Computed values

1. Zn2Ge3O8 in P63mc: r2SCAN+U lattice thermal conductivity along a at 300 K by the Boltzmann equation in r2SCAN+U 12.39 W/(m K), lattice thermal conductivity along b at 300 K by the Boltzmann equation in r2SCAN+U 12.39 W/(m K), lattice thermal conductivity along c at 300 K by the Boltzmann equation in r2SCAN+U 7.99 W/(m K), lattice thermal conductivity in its best direction at 300 K by the Boltzmann equation in r2SCAN+U 12.39 W/(m K), free path beyond which half of the heat is carried at 300 K by the Boltzmann equation in r2SCAN+U 56.1 nm, mean lattice thermal conductivity with one isotope of each element at 300 K by the Boltzmann equation in r2SCAN+U 11.13 W/(m K)
2. orthorhombic BaY2NiO5 in Immm: r²SCAN largest atomic moment 1.54 μB, magnetisation 0.00 T, lead of parallel spins over the best other order -87 meV per magnetic atom
3. Cs3BAsP in Cc, pair: As P: a learned potential cost of the cheapest exchange of two atoms by a learned potential, in cells that it relaxed and DFT didn't 0.00 eV, height of the lowest other order in the smallest cells, or in any if it lies clearly below the crystal, by a learned potential, in cells that it relaxed and DFT didn't 0.0 meV per atom
4. orthorhombic Ta2BC in Cmcm: Ziman's formula (on r2SCAN's electron-phonon coupling, with PBEsol's spin-orbit correction) rise of the phonon-limited resistivity with temperature at 300 K in r2SCAN, with any correction for spin-orbit coupling 0.395 % per K